DFT results

- wurtzite aluminum nitride, K atom occupying an Al lattice site, charge -1, spin 1/2, about Cs symmetry, nucleus: Al with 4 N at 1.86 to 1.89 Å, 1.88 Å from the atom with the most spin, mean of 2 alike: HSE06 quadrupole coupling eQVzz/h of ²⁷Al -4.88 MHz, field-gradient asymmetry η 0.82, net spin on the atom (in its Voronoi cell) -0.004 electrons, net s spin on the atom (in its PAW sphere) -0.003 electrons, net p spin on the atom (in its PAW sphere) -0.006 electrons, net d spin on the atom (in its PAW sphere) 0.003 electrons
- α-aluminium oxide, defect pair of an interstitial Cu atom and a N atom occupying an O lattice site, charge +2, spin 1, about C1 symmetry, nucleus: Al with 5 O at 1.81 to 2.03 Å, 1 N at 1.95 Å and 1 Cu at 2.26 Å, 2.26 Å from the atom with the most spin: DD-PBE0 on HSE06 geometries quadrupole coupling eQVzz/h of ²⁷Al -6.85 MHz, net spin on the atom (in its Voronoi cell) -0.006 electrons